First-principles data

Calculations on YTiAs (I4/mmm) with r2SCAN yield a distance between the nearest titanium and arsenic atoms of 2.77 Å and a distance between the nearest yttrium and arsenic atoms of 2.93 Å. Calculations on Rb3Ac2ScS6 (No. 12) with r2SCAN+rVV10 yield a distance between the nearest scandium and sulfur atoms of 2.68 Å, a distance between the nearest actinium and sulfur atoms of 2.98 Å and a distance between the nearest rubidium and sulfur atoms of 3.28 Å. Calculations on La3Cu2In7 (No. 166) with r2SCAN yield a distance between the nearest copper and indium atoms of 2.68 Å, a shortest In–In bond length of 2.97 Å, a distance between the nearest lanthanum and copper atoms of 3.51 Å and a distance between the nearest lanthanum and indium atoms of 3.54 Å. Calculations on RuIr3Ga4 (No. 47) with r2SCAN yield a distance between the nearest ruthenium and gallium atoms of 2.57 Å and a distance between the nearest iridium and gallium atoms of 2.59 Å. With r2SCAN, we obtain for La6Rh20P13 (No. 147) a distance between the nearest rhodium and phosphorus atoms of 2.27 Å and a distance between the nearest lanthanum and phosphorus atoms of 3.05 Å. Calculations on Sc2Ni3Si (P63/mmc) with r2SCAN yield a distance between the nearest nickel and silicon atoms of 2.40 Å and a distance between the nearest scandium and nickel atoms of 2.76 Å. With r2SCAN, we obtain for YNi2Zn10 (No. 63) a distance between the nearest nickel and zinc atoms of 2.47 Å and a distance between the nearest yttrium and zinc atoms of 3.01 Å. With r2SCAN+rVV10, we obtain for C18H8CuF4N2O4 (No. 2) a distance between the nearest hydrogen and carbon atoms of 1.08 Å, a distance between the nearest carbon and oxygen atoms of 1.23 Å, a distance between the nearest nitrogen and carbon atoms of 1.33 Å, a distance between the nearest carbon and fluorine atoms of 1.34 Å, a shortest C–C bond length of 1.38 Å and a distance between the nearest copper and oxygen atoms of 1.93 Å. Calculations on BaGe2 (No. 212) with r2SCAN yield a shortest Ge–Ge bond length of 2.56 Å and a distance between the nearest barium and germanium atoms of 3.43 Å. With r2SCAN, we obtain for Y2PdAu3Ga4 (No. 115) a distance between the nearest gold and gallium atoms of 2.48 Å, a distance between the nearest palladium and gallium atoms of 2.53 Å and a distance between the nearest yttrium and gold atoms of 3.23 Å. Calculations on BeCr2Se4 (No. 227) with r2SCAN yield a distance between the nearest beryllium and selenium atoms of 2.27 Å and a distance between the nearest chromium and selenium atoms of 2.53 Å. With r2SCAN, we obtain for Sc5Au6Al (Immm) a distance between the nearest gold and aluminum atoms of 2.69 Å and a distance between the nearest scandium and gold atoms of 2.83 Å. Calculations on TlPuSe2 (No. 166) with r2SCAN+rVV10 yield a distance between the nearest plutonium and selenium atoms of 2.93 Å and a distance between the nearest thallium and selenium atoms of 3.31 Å. Calculations on C14H16CdI2N4O2 (C2/c) with r2SCAN+rVV10 yield a distance between the nearest nitrogen and hydrogen atoms of 1.02 Å, a distance between the nearest hydrogen and carbon atoms of 1.08 Å, a distance between the nearest carbon and oxygen atoms of 1.22 Å, a distance between the nearest nitrogen and carbon atoms of 1.34 Å, a distance between the nearest nitrogen and cadmium atoms of 2.27 Å and a distance between the nearest cadmium and iodine atoms of 2.73 Å. Calculations on Sc6Ni2N (No. 14) with r2SCAN yield a distance between the nearest scandium and nitrogen atoms of 2.20 Å and a distance between the nearest scandium and nickel atoms of 2.55 Å. With r2SCAN, we obtain for Sc3Mg2Ag4 (No. 164) a distance between the nearest magnesium and silver atoms of 2.80 Å and a distance between the nearest scandium and silver atoms of 2.84 Å. Calculations on Na3Cr3GeO8 (R-3m) with r2SCAN+U yield a distance between the nearest germanium and oxygen atoms of 1.91 Å, a distance between the nearest chromium and oxygen atoms of 2.00 Å and a distance between the nearest sodium and oxygen atoms of 2.36 Å. Calculations on Cs3VO(CO3)(O2)2 (No. 8) with r2SCAN yield a distance between the nearest carbon and oxygen atoms of 1.26 Å, a shortest O–O bond length of 1.44 Å, a distance between the nearest vanadium and oxygen atoms of 1.63 Å and a distance between the nearest cesium and oxygen atoms of 2.96 Å. Calculations on Hf3RhPd2Al3 (No. 189) with r2SCAN yield a distance between the nearest palladium and aluminum atoms of 2.54 Å, a distance between the nearest rhodium and aluminum atoms of 2.61 Å and a distance between the nearest hafnium and rhodium atoms of 2.72 Å. Calculations on Sc12Co6Pt (Im-3) with r2SCAN yield a shortest Co–Co bond length of 2.15 Å, a distance between the nearest scandium and cobalt atoms of 2.49 Å and a distance between the nearest scandium and platinum atoms of 3.10 Å. With r2SCAN+rVV10, we obtain for Cs3HoY2S6 (No. 12) a distance between the nearest holmium and sulfur atoms of 2.75 Å, a distance between the nearest yttrium and sulfur atoms of 2.77 Å and a distance between the nearest cesium and sulfur atoms of 3.45 Å. With r2SCAN, we obtain for Hf4MnNiP2 (No. 6) a distance between the nearest nickel and phosphorus atoms of 2.28 Å, a distance between the nearest manganese and phosphorus atoms of 2.34 Å, a distance between the nearest hafnium and nickel atoms of 2.67 Å, a distance between the nearest hafnium and manganese atoms of 2.69 Å and a distance between the nearest hafnium and phosphorus atoms of 2.69 Å. With r2SCAN+rVV10, we obtain for K2Pt(SeO3)2 (No. 12) a distance between the nearest selenium and oxygen atoms of 1.67 Å, a distance between the nearest platinum and oxygen atoms of 2.01 Å and a distance between the nearest potassium and oxygen atoms of 2.61 Å. With r2SCAN, we obtain for Mg14FeSn (No. 187) a distance between the nearest magnesium and iron atoms of 3.03 Å, a shortest Mg–Mg bond length of 3.06 Å and a distance between the nearest magnesium and tin atoms of 3.14 Å. Calculations on Li2V2O3(PO4)2 (No. 18) with r2SCAN yield a distance between the nearest phosphorus and oxygen atoms of 1.48 Å, a distance between the nearest vanadium and oxygen atoms of 1.58 Å and a distance between the nearest lithium and oxygen atoms of 1.82 Å. With r2SCAN, we obtain for BaInTeO6 (No. 149) a distance between the nearest tellurium and oxygen atoms of 1.93 Å, a distance between the nearest indium and oxygen atoms of 2.15 Å and a distance between the nearest barium and oxygen atoms of 2.71 Å. Calculations on HSCl7 (No. 2) with r2SCAN+rVV10 yield a distance between the nearest hydrogen and chlorine atoms of 1.35 Å, a distance between the nearest sulfur and chlorine atoms of 2.01 Å and a shortest Cl–Cl bond length of 2.15 Å. Calculations on CaPd3Au (No. 74) with r2SCAN yield a shortest Pd–Pd bond length of 2.64 Å, a distance between the nearest palladium and gold atoms of 2.70 Å and a distance between the nearest calcium and palladium atoms of 2.79 Å. Calculations on K3SrEu2O6 (C2/m) with r2SCAN yield a distance between the nearest europium and oxygen atoms of 2.30 Å, a distance between the nearest strontium and oxygen atoms of 2.51 Å and a distance between the nearest potassium and oxygen atoms of 2.69 Å. With r2SCAN, we obtain for Tl2CuRhF6 (No. 225) a distance between the nearest rhodium and fluorine atoms of 2.05 Å, a distance between the nearest copper and fluorine atoms of 2.12 Å and a distance between the nearest thallium and fluorine atoms of 2.95 Å. With r2SCAN, we obtain for Zr3ZnC (No. 63) a distance between the nearest zirconium and carbon atoms of 2.29 Å and a distance between the nearest zirconium and zinc atoms of 2.83 Å. Calculations on Yb2NpO6 (No. 136) with r2SCAN yield a distance between the nearest neptunium and oxygen atoms of 2.07 Å and a distance between the nearest ytterbium and oxygen atoms of 2.22 Å.